Simulation summary

Crystal & Space group & System & Functional & Remark & Surface energy per unit area [J m⁻²] \\
\hline
atokite (Pd$_3$Sn) & - & (221) surface plane & DFT (r2SCAN) & - & 1.4 \\
Ba$_2$N$_8$Si$_5$ & Pmn2$_1$, orthorhombic & (100) surface plane & DFT (r2SCAN) & - & 1.8 \\
Ni3GaGe2 & P6/mmm & (10-10) surface, no spin & DFT (r2SCAN) & - & 1.5 \\
Cl$_9$Nb$_3$Rb$_2$ & C2/m, monoclinic & (001) surface plane & DFT (r2SCAN) & - & 0.1 \\
Ni$_2$Si$_3$ & P6$_3$/mmc, hexagonal & (10$\bar{1}$3) surface plane, no spin & DFT (r2SCAN) & - & 1.6 \\
Zr3Mn2Ga6 & Pmmn & (100) surface & DFT (r2SCAN) & - & 1.6 \\
rhombohedral AlPd & - & (52$\bar{7}$0) surface plane & r2SCAN+rVV10 & - & 1.8 \\
Ag$_3$AuCd & Cm, monoclinic & (001) surface plane & DFT (r2SCAN) & - & 1.0 \\
BaCdSe2 & Pnma & (212) surface & r2SCAN+rVV10 & - & 0.6 \\
MnO$_{12}$Sr$_4$Ti$_3$ & Im$\bar{3}$m, cubic & (211) surface plane & DFT (r2SCAN) & - & 1.3 \\
NNi$_3$Zn & Pm$\bar{3}$m, cubic & (111) surface plane, no spin & DFT (r2SCAN) & - & 1.9 \\
Mn2FeGe & F-43m & (110) surface & DFT (r2SCAN) & - & 1.5 \\
Sn$_2$Y & Cmcm, orthorhombic & (010) surface plane & DFT (PBEsol) & - & 1.0 \\
AlGa$_2$N$_3$ & Imm2, orthorhombic & (132) surface plane & r2SCAN+rVV10 & - & 2.4 \\
Pd3S & Cmcm & (112) surface & DFT (r2SCAN) & - & 1.0 \\
S$_6$Sb$_3$Te & P2$_1$/m, monoclinic & (100) surface plane & r2SCAN+rVV10 & perhaps lowered by a distortion & 0.2 \\
Ni$_8$PSi$_2$ & C2/m, monoclinic & (31$\bar{1}$) surface plane, no spin & DFT (r2SCAN) & - & 2.2 \\
Be2SnSiAs4 & I-4 & (116) surface & r2SCAN+rVV10 & - & 1.1 \\
CuSc & Pnma, orthorhombic & (101) surface plane & DFT (r2SCAN) & - & 1.4 \\
Sc2CdGe2 & P4/mbm & (100) surface & DFT (r2SCAN) & - & 1.1 \\
α-ThSi2-type LaSi2 & I41/amd & (103) surface & DFT (r2SCAN) & - & 0.8 \\
AlHSiSr & P3m1, trigonal & (11$\bar{2}$0) surface plane & r2SCAN+rVV10 & - & 1.1 \\
Cu$_2$GeHgSTe$_3$ & Cm, monoclinic & (100) surface plane & DFT (r2SCAN) & - & 0.3 \\
OSc$_2$Y$_2$ & P4/mmm, tetragonal & (100) surface plane & r2SCAN+rVV10 & - & 1.2 \\